Task: estimate the r2SCAN+rVV10 result for tetragonal (P42/nmc) ZrO2 with Y on 12.5% of the cation sites, Ti on 6.25% of the cation sites and compensating vacancies on 3.12% of the O sites (stress-free, one quasi-random Zr26Y4Ti2O62 cell).
Answer: effective coordination number of Y 7.8, mean bond length of Y 2.328 Å, effective coordination number of Zr 6.8, mean bond length of Zr 2.157 Å, effective coordination number of Ti 4.7 and mean bond length of Ti 1.918 Å

Q: What does PBEsol (partly with r2SCAN force constants) + T-matrix and Boltzmann transport give for a Ga substitutional on In (Ga_In) in hexagonal indium(III) nitride (neutral defects, 1 × 10²⁰ cm⁻³, 300 K, RTA) (remark: the same calculation in r2SCAN missed its lab check; the host's gap nearly or wholly closes in this functional)?
A: The phonon frequency (below which 50% of the heat is carried) is 1.8 THz and the phonon mean free path (below which 50% of the heat is carried) is 360 nm.

Q: What does HSE06 give for substitutional W on an Ga site with added F near the amorphous Al2O3/amorphous InGaZnO4 interface (distance from interface 1 into the amorphous InGaZnO4: 6.7 Å) (remark: one site in one model; includes a wider rearrangement of the stack; not checked against measurements)?
A: The binding energy (positive if bound) relative to a free F atom (Fermi level at the VBM of amorphous InGaZnO4) is 1.30 eV, the binding energy (positive if bound) relative to a free F atom (Fermi level at mid-gap of amorphous InGaZnO4) is 2.61 eV and the binding energy (positive if bound) relative to a free F atom (Fermi level at the CBM of amorphous InGaZnO4) is 3.92 eV.

Q: What does LAK on r2SCAN geometries give for a Ga atom (bonded to 5 O; 2.33 Å from the defect) at an O vacancy (charge +2; the missing O was bonded to 2 Ga and 1 Zn; nearest metals Zn at 2.0 Å, Ga at 2.2 Å, Ga at 2.3 Å, Ga at 2.5 Å and Ga at 3.3 Å) in amorphous In-Ga-Zn-O (In:Ga:Zn = 2:1:1) (remark: such values missed their lab check; a learned potential made the glass)?
A: The quadrupole coupling C_Q of ⁷¹Ga is -15.5 MHz.